orthorhombic ordered InTe0.5S0.5 (Fmmm) (-0.8% [001] uniaxial strain) was studied in r²SCAN, where its total energy per atom referenced to zero strain equals 0.213 meV/atom and its σ_uniaxial (tensile > 0) equals -0.277 GPa. Within PBEsol, Sc3AlN4 (Cmmm) (-1.6% biaxial strain in the (001) plane) is found to have a total energy per atom referenced to zero strain of 9.004 meV/atom and a half-trace of the in-plane stress tensor (compression negative) of -8.405 GPa. Within PBE, rhombohedral barium titanium oxide (-1.5% [0001] uniaxial strain) is found to have a total energy per atom referenced to zero strain of 2.107 meV/atom and a σ_uniaxial (tensile > 0) of -3.110 GPa. Within PBE, rhombohedral AgF2Li (R-3m) (-1% [1-100] uniaxial strain) is found to have a total energy per atom referenced to zero strain of 0.242 meV/atom and a σ_uniaxial (tensile > 0) of -0.627 GPa.